Calculated properties

Calculations on the reaction Ru(Me-amd)2(CO)2* → Ru(Me-amd)(CO)2* + Me-amd* on Ru/Si-terminated CsCl-type RuSi(110) (Me-amd: N,N'-dimethylacetamidinate) with rev-vdW-DF2 (remark: this method missed its lab check; DFT didn't follow the whole path) yield an activation barrier from the adsorbed reactant of 0.43 eV and an energy of the transition state relative to the gas-phase reactant of -0.54 eV.
Calculations on SiHI* → SiH* + I* on Ni/Si-terminated NiSi(111) with optB88-vdW//rev-vdW-DF2 (remark: the same calculation in rev-vdW-DF2 missed its lab check) yield an activation barrier from the adsorbed reactant of 0.41 eV.
Calculations on the elementary step CH₃C* → CH₂C* + H* on the Ni-terminated (100) surface of δ-Ni₂Si (axes b < a < c) with rev-vdW-DF2 (remark: this method missed its lab check) yield an activation barrier from the adsorbed reactant of 0.44 eV.
Calculations on the surface dissociation step OC(O)C(O)O(ad) → 2 CO₂(ad) on copper(111) with r²SCAN+rVV10//rev-vdW-DF2 (remark: the same calculation in rev-vdW-DF2 missed its lab check) yield an activation barrier from the adsorbed reactant of 1.05 eV.
Calculations on the dissociation of adsorbed Mo(NH₃)(PF₃)₂ into adsorbed Mo(NH₂)(PF₃)₂ and H on Mo/N-terminated β-Mo₂N(001) with RPBE//rev-vdW-DF2 yield an activation barrier from the adsorbed reactant of 0.81 eV.
Calculations on the reaction C2H5* → CH3CH* + H* on Mo(321) with r²SCAN+rVV10//rev-vdW-DF2 (remark: the same calculation in rev-vdW-DF2 missed its lab check) yield an activation barrier from the adsorbed reactant of 0.84 eV.
Calculations on the reaction Ti(C2H5)(CH3)Cl2* → Ti(C2H4)(CH3)Cl2* + H* on Al-terminated γ-TiAl(110) with rev-vdW-DF2 (remark: this method missed its lab check; further bonds break past the saddle) yield an activation barrier from the adsorbed reactant of 0.98 eV.
Calculations on the reaction H2* → 2 H* on Al/Sc-terminated Al3Sc(111) precovered with 13.8 Al per nm² (slab area 1.16 × 10⁻¹⁴ cm² per cell) with RPBE//rev-vdW-DF2 (remark: only an estimate, as no saddle converged) yield an activation barrier from the adsorbed reactant of 0.88 eV, a reverse activation barrier from the separately adsorbed products of 0.53 eV and an energy of the transition state relative to the gas-phase reactant of 0.89 eV.
With RPBE//rev-vdW-DF2, we obtain for MoCl₃_ads → MoCl₂_ads + Cl_ads on silicon-terminated tetragonal MoSi₂(112) an activation barrier from the adsorbed reactant of 0.21 eV.
With r²SCAN+rVV10//rev-vdW-DF2, we obtain for the elementary step RuF₄* + * → RuF₃* + F* on Ru(0001) (remark: the same calculation in rev-vdW-DF2 missed its lab check) an activation barrier from the adsorbed reactant of 0.31 eV.
Calculations on the elementary step SiI₃CH₃(ad) → CH₃(ad) + SiI₃(ad) on TiSi(210) terminated by Si atoms (axis order b < c < a) with optB88-vdW//rev-vdW-DF2 (remark: the same calculation in rev-vdW-DF2 missed its lab check; an adsorbate has partly split; only an estimate, as no saddle converged; further bonds break past the saddle) yield an activation barrier from the adsorbed reactant of 1.24 eV.
Calculations on the reaction Ta((CH3)3CN)(N(CH3)2)2(NH)* → Ta((CH3)3CN)(N(CH3)2)2* + NH* on N-terminated ε-TaN(10-11) with RPBE//rev-vdW-DF2 yield an activation barrier from the adsorbed reactant of 1.14 eV.